According to r2SCAN + Landauer transport, the Si-doped Σ5 (001) twist grain boundary of fcc Rh (substitutional solute on the Rh site, 1.38 atoms nm⁻²) (remark: this method missed its lab check on pure metals' clean boundaries; may not be converged) has an excess specific resistance relative to the clean boundary of 0.019 fΩ m², a specific resistance (resistance × area) of 0.418 fΩ m², a mean electron reflection probability of 49.9 % and a Landauer conductance per unit area of 1.194 ×10¹⁵ S/m². At the PBEsol + Landauer transport level, interstitial C at the (10 $\bar{6}$ $\bar{4}$ 1)/(8 $\bar{6}$ $\bar{2}$ $\bar{9}$) asymmetric grain boundary (70°) of hcp Ru (MLIP stability rank 29/94 (rank 1 most stable), solute coverage 0.99 atoms/nm²) (remark: the same calculation in r2SCAN missed its lab check on pure metals' clean boundaries) shows an excess specific resistance relative to the clean boundary of 0.093 fΩ m², a specific resistance (resistance × area) of 0.856 fΩ m², an average electron reflection coefficient, incident from the (10 $\bar{6}$ $\bar{4}$ 1) grain of 54.6 %, an average electron reflection coefficient, incident from the (8 $\bar{6}$ $\bar{2}$ $\bar{9}$) grain of 60.1 % and a Landauer conductance per unit area of 0.6700 ×10¹⁵ S/m².